Formula, Symmetry, Case, Method, Calculated widest band gap in the vicinity of the Fermi level [eV], Calculated HOMO-LUMO gap [eV]
HfPt4S4Se6, C2/m, "neutral missing selenium atom (v_Se) (site 1 of 3), supercell size: 30 atoms", PBE0-1/3, 1.330, 1.330
CdHg3SeTe3, R3m, "arsenic-for-selenium substitution (As_Se), 1 of 4 replaced", HSE06, 0.214, 0.000
Zn7S2Te5, R3m, "neutral missing sulfur atom (v_S) (site 1 of 2), supercell size: 42 atoms", BLYP+D3, 0.938, 0.938
LaScGeO5, C2/c, "sulfur-for-oxygen substitution (S_O) (site 1 of 3), doped with 5% sulfur", HISS+SOC, 4.643, 4.643